Calculated properties

Crystal; Space group; Functional; Result
TiFeF7; Imma; a test of r²SCAN+U's magnetic order (no splitting calculated); HSE06 mean altermagnetic band splitting 0.000 eV
Ni2AsO6; P312; r²SCAN+U; E_form -1.01 eV/atom